First-principles data

We ran r2SCAN's harmonic phonons, and in part a learned potential's expansion of a structure that it relaxed and DFT didn't on monoclinic RbSbS3 (P2_1) and found that its band gap shift due to zero-point motion, with phonons from r2SCAN is -145 meV, its E_g(300 K) − E_g(static) with r2SCAN phonons is -334 meV and its temperature coefficient of the bandgap dE_g/dT around 300 K using r2SCAN phonons is -0.861 meV/K.
When rhombohedral CdAlSbTe (R3m) is calculated with r2SCAN's harmonic phonons, and in part a learned potential's expansion of a structure that it relaxed and DFT didn't, the band gap shift due to zero-point motion, with phonons from r2SCAN is -64 meV, the E_g(300 K) − E_g(static) with r2SCAN phonons is -163 meV and the temperature coefficient of the bandgap dE_g/dT around 300 K using r2SCAN phonons is -0.453 meV/K.
We ran r2SCAN's harmonic phonons, and in part a learned potential's expansion of a structure that it relaxed and DFT didn't on trigonal CaBe2P2 (P-3m1) and found that its band gap shift due to zero-point motion, with phonons from r2SCAN is -76 meV, its E_g(300 K) − E_g(static) with r2SCAN phonons is -91 meV and its temperature coefficient of the bandgap dE_g/dT around 300 K using r2SCAN phonons is -0.119 meV/K.